Computed values

With r2SCAN+U+rVV10, we obtain for CuMn5Cl12 (C2/m) an electron effective mass m* of 12.00 m0.

Calculations on Sc3Cu4Ga4 (Immm) with DFT (r2SCAN) yield a gallium 4p occupation number per atom of 2.8 and a Ga 4p-band center vs. EF (occupied states) of -2.51 eV.

With r2SCAN+U, we obtain for CuMnV4O12 (C2) an electron effective mass m* of 4.80 m0.

Calculations on Rh2CrSb (I4/mmm) with DFT (r2SCAN) yield a Drude plasma frequency of 2.43 eV, a Fermi-surface rms average of vF of 2.41 ×10⁵ m/s, a λ × ρ0 of 25.0 ×10⁻¹⁶ Ω m², a minimum plasma energy ħω_p of 2.41 eV, a maximum Drude plasma frequency of 2.45 eV and a resistivity × MFP along the best axis of 24.2 ×10⁻¹⁶ Ω m².

Calculations on HfGeSe6 (C2/m) with r2SCAN+rVV10 yield an electron effective mass m* of 0.19 m0.

With DFT (r2SCAN), we obtain for BaZnGa (Imm2) an absorption cross section per unit volume of a small sphere in water from 400 to 700 nm of 14 μm²/μm³ and an absorption cross section per unit volume of a small sphere in water from 700 to 1350 nm of 5.0 μm²/μm³.

Calculations on Y2NiSi (P2_1/m) with DFT (r2SCAN) yield an imaginary dielectric function ε2 (interband only) at 0.5 eV of 26, an imaginary dielectric function ε2 (interband only) at 0.75 eV of 36, an imaginary dielectric function ε2 (interband only) at 1 eV of 40, an imaginary dielectric function ε2 (interband only) at 1.25 eV of 26, an imaginary dielectric function ε2 (interband only) at 1.5 eV of 21 and an imaginary dielectric function ε2 (interband only) at 2 eV of 17.

Calculations on ScMg2ZrCu2Au2 (P-4m2) with DFT (r2SCAN) yield a principal component of the electric field gradient at the scandium site of 0.23 ×10²¹ V/m², an electric field gradient asymmetry η at the scandium nucleus of 0.00, an unsigned quadrupole coupling constant (QCC) of Sc of 1.21 MHz, a highest Sc NQR frequency of 0.259 MHz, a principal component of the electric field gradient at the zirconium site of -0.90 ×10²¹ V/m² and an electric field gradient asymmetry η at the zirconium nucleus of 0.00.